Computed values

[transition-state theory on optB88-vdW//r2SCAN+rVV10] clean (110) facet of Mo, dicarbonyl(methylcyclopentadienyl)(nitrosyl)molybdenum adsorbed on a full inhibitor layer of (dimethylamino)trimethylsilane (bound by SiMe3(NMe2) → SiC5H14N* + ½ H2; 2.0 per nm²), simulation cell cross-section 1.54 nm² (remark: not checked against measurements; it binds more strongly between the inhibitors; with estimated vibrations): decadic logarithm of the molecular desorption rate constant in s⁻¹ at 150 °C = 11.4, decadic logarithm of the molecular desorption rate constant in s⁻¹ at 250 °C = 12.7
[transition-state theory on ωB97M-V//r2SCAN+rVV10] Si(100) (2×1) reconstructed surface with every dimer atom capped by one H, acetic acid adsorbed, simulation cell cross-section 1.18 nm² (remark: not checked against measurements): decadic logarithm of the molecular desorption rate constant in s⁻¹ at 150 °C = 12.0, decadic logarithm of the molecular desorption rate constant in s⁻¹ at 250 °C = 12.7